DFT results

DFT-LDA gives VWO4 in Cmmm (at 5 GPa) a magnetic moment of 0.0 μB per atom.
rigid-ion Morse (force field) gives ordered Ge₀.₅Si₀.₅O₂ in Cmmm ((001) in-plane biaxial strain of -1%) a V/N of 9 Å3/atom.
rVV10 predicts that PdPtS4O10 in P-1 has a calculated band gap Eg of 0.5 eV.
SCAN predicts that HfTi2TaSi4 in Pmmm (at 16 GPa) has a density of states within about 0.2 eV of the Fermi energy of 0.428 states/eV per atom.
DFT (PBE) gives ordered Cd₀.₂₅Mg₀.₇₅O in Cm (remark: doubtful) a harmonic average of the effective mass of holes over crystal directions of 2.342 m0.
revPBE gives half-Heusler IrMnSb in F4̄3m a magnetic moment of 1.0 μB per atom. Measurements on IrMnSb (F-43m) find a saturation moment per atom of 1.27 μB (C1_b half-Heusler).
SevenNet-l3i5+D3(BJ) (machine-learned potential) predicts that ordered SnSe₁.₅S₀.₅ in Cm has a GH of 15.88 GPa, a Hill Young's modulus EH of 40.47 GPa and a Poisson's ratio νH in the Hill approximation of 0.274.
HSE06 hybrid DFT predicts that Ga₄Sb₃Bi in P4̄3m has a calculated band gap Eg of 0.0 eV.
rev-vdW-DF2 gives GeGa₄Te₇ in P3̄m1 (-2% strain applied along the [11̄00] axis) (remark: doubtful) a density of states within about 0.4 eV of the Fermi energy of 0.470 states/eV per atom and an E_strained − E_unstrained of 1.107 meV atom⁻¹.
HSEsol gives GeSb2SeTe3 in R3m (-1.5% biaxial strain in the (0001) plane) (remark: doubtful: the gap is so narrow that the bands may be crossed or inverted) a calculated band gap Eg of 0.1 eV.
r2SCAN+rVV10 gives LiBiMoO₆ in Imma a V/N of 16 Å3/atom.
GW (G0W0@PBE) gives ordered Sn₀.₅Si₀.₅O₂ in Cmmm a calculated band gap Eg of 4.1 eV.
HSE06@PBE gives ordered Al₀.₂₅Ga₀.₇₅P in P4̄3m (under biaxial strain of +3% in the (001) plane, other dimensions fixed) a calculated Eg (direct) of 2.175 eV.
MACE-MPA-0 (machine-learned potential) predicts that InGa3Sb4 in P-43m (-0.75% biaxial strain in the (111) plane) has an E_strained − E_unstrained of 1.132 meV atom⁻¹ and an average in-plane normal stress (+ tensile, − compressive) of -0.779 GPa.
PBEsol+D3 gives ordered Cd₀.₅Hg₀.₅S₀.₅Te₀.₅ in P3m1 (+1% strain applied along the [0001] axis) (remark: without LO-TO splitting) an ω_max(Γ) of 276 cm⁻¹.
LAK predicts that ScGe₂SbTe₅ in P3m1 (remark: doubtful: it includes the strain energy of another functional's geometry) has an enthalpy of formation of -0.3 eV atom⁻¹.